formula	space group	case	functional	shortest Pb–O bond length, q = +1 [Å]	distance of the Pb atom from the lattice site, charge +1 [Å]	shortest Pb–O bond length, q = -1 [Å]	distance of the Pb atom from the lattice site, charge -1 [Å]
cubic Sc2O3	Ia-3	Pb on Sc's site, on the 8a site with 6 O neighbours at a mean 2.12 Å	DD-RSH-CAM	2.14	0.00	2.42	0.03